With BEEF-vdW on rev-vdW-DF2 geometries, we obtain for an ordered monolayer of the carboxylic acid C9H18O2 (R-COOH → RCOO* + ½ H2, R = octyl) on (0001) face of bare cobalt (molecular coverage 3.81 nm⁻², 1 per periodic cell) (remark: not checked against measurements; uncertain by about 0.2 μB) a change in the ferromagnetic slab's spin moment on coating of 0.0 μB per molecule.